DFT results

Ag-Cu-Zn compound AgCuZn2 in No. 194 by hybrid DFT (HSE06) (remark: doubtful: it includes the strain energy of another functional's geometry) => formation enthalpy 0.05 eV per atom
iridium monoboride in No. 194 by DFT (LDA) => DOS within ~0.2 eV of EF 0.140 states/eV per atom